{"formula": "Ag2SrTe2", "sg": "P-3m1", "xc": "HSE06 hybrid DFT", "average volume per atom [Å3/atom]": 29.6}
{"formula": "In5BNAs5", "sg": "Cm", "xc": "r2SCAN meta-GGA", "density of states within about 0.4 eV of the Fermi energy [states/eV per atom]": 0.127}